Within r2SCAN molecular dynamics, a primary Mo recoil in MoS2 (2H polytype, bonded to 6 S, 150-atom cell at 0 K, at r2SCAN+rVV10's lattice, kicked along [1 -0.71 -0.29 -0.73], 24° from pointing at a bonded neighbour, on a line that passes 1.0 Å from the S atom 2.2 Å ahead, one trajectory after a recoil of 20.6 eV) is found to have a number of molybdenum vacancies remaining of 1, a number of sulfur vacancies remaining of 0.00, a number of displaced atoms remaining (interstitial, off-site or antisite) of 1, a N_repl (same-species replacements) of 0.00 and a final distance of the primary recoil atom from its original lattice site of 3.1 Å.